bare Mo(110), Mo(CO)6 adsorbed on a full inhibitor layer of trimethylamine (bound by NMe3 → C3H8N* + ½ H2; 3.3 per nm²), 1.54 nm² cell by transition-state theory on r²SCAN+rVV10 (remark: not checked against measurements; it binds more strongly between the inhibitors; with estimated vibrations) => Arrhenius activation energy of molecular desorption at 250 °C 0.39 eV, base-10 logarithm of the Arrhenius A factor for non-dissociative desorption in s⁻¹ at 250 °C 16.4, log10(k$_{des}$/s⁻¹) for molecular desorption at 150 °C 11.7, log10(k$_{des}$/s⁻¹) for molecular desorption at 250 °C 12.6